r²SCAN with HSE06's shift run on Si-Mg-La-Al-O-N glass (cation ratio Si:Mg:La:Al = 62:17:11:10, N/(N+O) = 0.2) (remark: a learned potential made the glass) finished: refractive index n at λ = 633 nm = 1.717
r²SCAN with HSE06's shift run on tin indium zinc oxide glass (Sn0.7In0.2Zn0.1O1.8) (remark: a learned potential made the glass) finished: refractive index n at λ = 633 nm = 2.097
r²SCAN with HSE06's shift run on Sn0.43Ga0.37Zn0.2Ox glass (remark: a learned potential made the glass) finished: refractive index n at λ = 633 nm = 2.026
r²SCAN with HSE06's shift run on ZnInMgOx glass (Zn:In:Mg = 79:13:8) (remark: a learned potential made the glass) finished: refractive index n at λ = 633 nm = 2.078
r²SCAN with HSE06's shift run on Si0.73La0.27Ox glass (remark: a learned potential made the glass) finished: refractive index n at λ = 633 nm = 1.661
r²SCAN with HSE06's shift run on In0.53Zn0.4Ge0.07Ox glass (remark: a learned potential made the glass) finished: refractive index n at λ = 633 nm = 2.106
r²SCAN with HSE06's shift run on amorphous H46C38Si16 at 1.887 g/cm³ (remark: a learned potential made the glass; this method failed a lab check: refractive index) finished: refractive index n at λ = 633 nm = 2.022
r²SCAN with HSE06's shift run on InHfGaSiOx glass (In:Hf:Ga:Si = 76:14:5:5) (remark: a learned potential made the glass) finished: refractive index n at λ = 633 nm = 2.065